At the PET-OMat-S+D3(BJ) (machine-learned potential) level, Ga3Al3N2P3As in Cm shows an average volume per atom of 17.0 A^3/atom. At the PET-MAD-S 1.6 (machine-learned potential) level, NbKCsFrO4 in I-4 shows a highest phonon frequency at q = 0 for the cell used in the calculation of 769.6 cm^-1. At the r2SCAN meta-GGA level, In2Cu2Pd2TiZr in P-4m2 shows an a-axis length of 4.514 angstrom and a c of 6.446 angstrom. According to r²SCAN+rVV10, Au substituting for Ti in TiS3 in P21/m (1 in 8) has a M_tot per cell of 1 μB and a maximum spin magnetic moment on a single atom of 0.227 μB. At the r2SCAN meta-GGA level, Zr substituting for Y in YCu4 in Fmmm (1 in 6) shows an a-axis length of 4.464 angstrom, a length of lattice vector b of 8.193 angstrom, a c of 8.202 angstrom, a ⟨d_NN⟩ (dopant site, 16-fold coordination) of 2.925 angstrom and a relative change in mean atomic volume of -1.411 %. At the DFT (PBEsol) level, a (010) film of Nb5Ni (about 13 Å thick ({110} on the underlying cubic axes), with Ti for the outermost Nb) shows a theoretical band gap E_g of 0.00 eV. At the r2SCAN meta-GGA level, the (11-20) surface of CaPtAs in P-6m2 (4.2 Å film) shows an average DOS within approximately ±0.2 eV of the Fermi level of 0.623 states/eV per atom. At the DFT (PBEsol) level, a neutral potassium vacancy defect (v_K) in potassium tantalum oxide in R-3 (40-atom simulation cell) shows a M_tot per cell of 0.922 μB and a maximum spin magnetic moment on a single atom of 0.057 μB. According to r²SCAN+D3(BJ), a (110)-oriented surface of RbPS3 in Immm (21.4 Å slab) has a surface energy γ of 0.18 J m-2. According to r2SCAN meta-GGA, Bi2PdRuHf2 in I-42d has a theoretical band gap E_g of 0.45 eV. According to DFT (PBEsol), Sn3GaPt2Ca2 in Cm has an average volume per atom of 21.4 A^3/atom. At the HISS level, a (110) slab of B4CO4 (ca. 12 Å thick, in the ordered crystal's own setting, outermost O sites occupied by S) shows a theoretical band gap E_g of 3.91 eV.